First-principles data

DFT (PBEsol) predicts that MgRh$_{2}$Al (space group Fm-3m) has an electrical resistivity at 300 K of 2.9 μΩ-cm.
DFT (PBEsol) predicts that Ca2MgCu2 (space group Immm) has an electrical resistivity at 300 K of 11.4 μΩ-cm.
r2SCAN meta-GGA gives TiAl2Si (space group I-4m2) an electrical resistivity at 300 K of 35.7 μΩ-cm.
r2SCAN meta-GGA predicts that Ti2MnB2 (space group P4/mbm) has an electrical resistivity at 300 K of 17.0 μΩ-cm.
DFT (PBEsol) gives RhHg$_{2}$ (space group P4/mmm) an electrical resistivity at 300 K of 5.1 μΩ-cm.
DFT (PBEsol) gives Ta$_{4}$NiGe (space group I422) an electrical resistivity at 300 K of 88.3 μΩ-cm.
r2SCAN meta-GGA predicts that Na2MgP (space group P4/nmm) has an electrical resistivity at 300 K of 13.1 μΩ-cm.
DFT (PBEsol) gives TiTaB4 (space group P6/mmm) an electrical resistivity at 300 K of 5.1 μΩ-cm.
DFT (PBEsol) predicts that SrAu$_{2}$Si$_{2}$ (space group I4/mmm) has an electrical resistivity at 300 K of 15.2 μΩ-cm.
r2SCAN meta-GGA gives AcB$_{6}$ (space group Pm-3m) an electrical resistivity at 300 K of 5.2 μΩ-cm.
r2SCAN meta-GGA gives LuPd2Au (space group P42/mmc) an electrical resistivity at 300 K of 14.6 μΩ-cm.
DFT (PBEsol) gives LuCu$_{2}$Si$_{2}$ (space group I4/mmm) an electrical resistivity at 300 K of 9.5 μΩ-cm.
r2SCAN meta-GGA predicts that Mg$_{3}$Ti$_{2}$B$_{10}$ (space group P6/mmm) has an electrical resistivity at 300 K of 8.6 μΩ-cm.
DFT (PBEsol) gives TcIr$_{3}$ (space group P6$_{3}$/mmc) an electrical resistivity at 300 K of 11.5 μΩ-cm.
r2SCAN meta-GGA gives α-Ta2C (space group P-3m1) an electrical resistivity at 300 K of 14.0 μΩ-cm. As measured, Ta2C (P-3m1) has a resistivity of 49 μΩ cm (293 K).
r2SCAN meta-GGA predicts that BaSnH (space group Cmcm) has an electrical resistivity at 300 K of 65.9 μΩ-cm.
DFT (PBEsol) predicts that ordered ThSb$_{0.5}$As$_{0.5}$ (space group R-3m) has an electrical resistivity at 300 K of 26.0 μΩ-cm.
r2SCAN meta-GGA predicts that rocksalt ZrC has an electrical resistivity at 300 K of 18.2 μΩ-cm. Experimentally, it has a resistivity of 64 μΩ cm (ceramic, 293 K, sintered body).
DFT (PBEsol) predicts that Li$_{2}$Be$_{3}$Si (space group P6$_{3}$/mmc) has an electrical resistivity at 300 K of 14.3 μΩ-cm.
r2SCAN meta-GGA gives Nb$_{4}$ZnGaC$_{2}$ (space group P-6m2) an electrical resistivity at 300 K of 42.6 μΩ-cm.
r2SCAN meta-GGA gives PtAl$_{5}$ (space group I4/mcm) an electrical resistivity at 300 K of 18.7 μΩ-cm.
r2SCAN meta-GGA predicts that ThPtAl (space group P-62m) has an electrical resistivity at 300 K of 38.2 μΩ-cm.
r2SCAN meta-GGA gives HfGeTe (space group P4/nmm) an electrical resistivity at 300 K of 27.4 μΩ-cm.
r2SCAN meta-GGA gives Ti$_{2}$TaC$_{3}$ (space group Immm) an electrical resistivity at 300 K of 15.0 μΩ-cm.
DFT (PBEsol) gives V$_{2}$CP MAX phase an electrical resistivity at 300 K of 18.9 μΩ-cm.
r2SCAN meta-GGA predicts that ZrNi$_{2}$Si$_{2}$ (space group I4/mmm) has an electrical resistivity at 300 K of 12.4 μΩ-cm.
r2SCAN meta-GGA gives LiCuP (space group P4/nmm) an electrical resistivity at 300 K of 13.1 μΩ-cm.
r2SCAN meta-GGA predicts that CaRhH$_{3}$ (space group Pm-3m) has an electrical resistivity at 300 K of 1.9 μΩ-cm.
r2SCAN meta-GGA predicts that BaZn$_{2}$Si$_{2}$ (space group I4/mmm) has an electrical resistivity at 300 K of 23.4 μΩ-cm.
r2SCAN meta-GGA gives YAlC (space group Cmcm) an electrical resistivity at 300 K of 22.6 μΩ-cm.
DFT (PBEsol) gives TiP-type HfP an electrical resistivity at 300 K of 23.9 μΩ-cm.
r2SCAN meta-GGA predicts that YRh2 (space group Fd-3m) has an electrical resistivity at 300 K of 24.6 μΩ-cm.